First-principles data

TlZr3C2 [P63/mmc, #194]
functional: DFT (r2SCAN)
shear modulus: 97 GPa
Young's modulus: 239 GPa

Ga3ZnAc [I4mm, #107]
functional: r²SCAN+rVV10
shear modulus: 44 GPa
Young's modulus: 111 GPa

SrLa5Se8 [I-4]
functional: r²SCAN+rVV10
shear modulus: 32 GPa
Young's modulus: 84 GPa

Ni12Fe3Nb [P4/mmm, #123]
functional: DFT (r2SCAN)
shear modulus: 104 GPa
Young's modulus: 269 GPa

ordered Ni3Sn0.5Si0.5 [P4/mmm, #123]
functional: DFT (r2SCAN)
shear modulus: 94 GPa
Young's modulus: 246 GPa

Bi8MnAl7B16O48 [C2, #5]
functional: DFT (r2SCAN)
shear modulus: 20 GPa
Young's modulus: 49 GPa

Ni16Mg6Si7 [Fm-3m, #225]
functional: DFT (r2SCAN)
shear modulus: 85 GPa
Young's modulus: 218 GPa

ZnCaSi [P63/mmc, #194]
functional: r²SCAN+rVV10
shear modulus: 50 GPa
Young's modulus: 119 GPa

Sn2BaS3 [P21/m, #11]
functional: r²SCAN+rVV10
shear modulus: 22 GPa
Young's modulus: 54 GPa

In2ZrMg [I4/mmm, #139]
functional: r²SCAN+rVV10
shear modulus: 43 GPa
Young's modulus: 109 GPa

BaSi2O2N2 [Pbcn]
functional: r²SCAN+rVV10
shear modulus: 50 GPa
Young's modulus: 131 GPa

CaTmIn6 [P4/mmm]
functional: DFT (r2SCAN)
shear modulus: 26 GPa
Young's modulus: 66 GPa

Cd3TeSe2 [Cc, #9]
functional: r²SCAN+rVV10
shear modulus: 14 GPa
Young's modulus: 39 GPa

Al2Pt5Pd5 [C2/m, #12]
functional: DFT (r2SCAN)
shear modulus: 65 GPa
Young's modulus: 176 GPa

GaHoCaO4 [Pnma, #62]
functional: DFT (r2SCAN)
shear modulus: 62 GPa
Young's modulus: 161 GPa

Mg3N2 [Ia-3, #206]
functional: DFT (r2SCAN)
shear modulus: 86 GPa
Young's modulus: 207 GPa

Si2Se [P2/c, #13]
functional: r²SCAN+rVV10
shear modulus: 25 GPa
Young's modulus: 63 GPa

CaNb2O4 [Pbcm]
functional: r²SCAN+rVV10
shear modulus: 90 GPa
Young's modulus: 230 GPa

Al2Mn3B2 [Cmmm, #65], NM calculation
functional: DFT (r2SCAN)
shear modulus: 144 GPa
Young's modulus: 356 GPa

HfMg6S8 [Fm-3m, #225]
functional: DFT (r2SCAN)
shear modulus: 47 GPa
Young's modulus: 115 GPa

Ta2BeSi [P21/m]
functional: DFT (r2SCAN)
shear modulus: 150 GPa
Young's modulus: 366 GPa

Ta3BiO9 [P21/m, #11]
functional: r²SCAN+rVV10
shear modulus: 85 GPa
Young's modulus: 211 GPa

wurtzite-stannite MgCu2SiS4
functional: DFT (r2SCAN)
shear modulus: 31 GPa
Young's modulus: 83 GPa

Al4Ir3Fe [P4/mmm, #123]
functional: DFT (r2SCAN)
shear modulus: 146 GPa
Young's modulus: 364 GPa